Compound	Symmetry	Theory	Result
zirconium nickel arsenide (ZrNiAs)	P-6m2, no. 187	DFT (r2SCAN)	bare Drude plasma energy 4.19 eV; unscreened plasma energy (minimum over polarisation directions) 4.02 eV; position of the lowest plasmon resonance 17.47 eV; percentage of solar radiation absorbed by an opaque slab 52 %; luminous transmittance T_lum for a 10 nm thin film 28 %; width of the energy range where the principal components of Re ε differ in sign 0.00 eV
strontium cobalt palladium oxide (Sr2CoPdO5)	Cmc21, no. 36	r²SCAN+U	conduction-band effective mass along a 0.67 m_0; effective mass of electrons along the crystallographic c axis 1.1 m_0; electron mass parallel to the b-axis 42 m_0
Ba2Mg16Zn	R3m	DFT (r2SCAN)	ρλ along the worst axis 26.3 ×10⁻¹⁶ Ω m²
gold oxide (Au3O4)	P21/c, no. 14	DFT (r2SCAN)	mean atomic volume 14.0 Å³/atom
BaGd2NiO5	Immm	r²SCAN+U	Pugh's ratio B/G 1.98; longitudinal sound velocity 5.49 km/s; shear-wave speed c_s 3.02 km/s; Debye velocity 3.37 km/s; Debye temperature 415 K; lower limit of lattice thermal conductivity 1.1 W/(m K)
Y-Mg-Pt-Ga compound YMgPt2Ga2	P-3m1, no. 164	DFT (r2SCAN)	bulk modulus 113 GPa
C15 EuPt2	-	DFT (r2SCAN)	log-log slope of magnetic moment versus volume 0.04; bulk modulus under hydrostatic loading 146 GPa
Hf2SbSe6	C2/m	r²SCAN+rVV10	real part ε_1 of the complex permittivity for 633 nm light 8.0; imaginary permittivity ε″ at 633 nm 8.6